Calculated properties

| formula | symmetry | case | functional | remark | formation enthalpy [eV] |
|---|---|---|---|---|---|
| ordered Hf$_{0.2}$Ti$_{0.8}$C | C2/m, monoclinic | neutral Ti vacancy (site 2 of 2), 30-atom supercell, referenced to the pure elements | HSE06 | doubtful: it includes the strain energy of another functional's geometry | 10.3 |
| InGa$_{4}$BAs$_{6}$ | P$\bar{4}$m2, tetragonal | neutral As vacancy (next to 2 B and 2 Ga), 24-atom supercell, referenced to the pure elements | r2SCAN | - | 3.3 |